{"formula": "Mo6GaAl", "sg": "Pm-3", "xc": "DFT-r2SCAN", "mean Bader charge (Mo) [e]": -0.14, "mean Bader charge (Ga) [e]": -0.30, "mean Bader charge (Al) [e]": 1.13}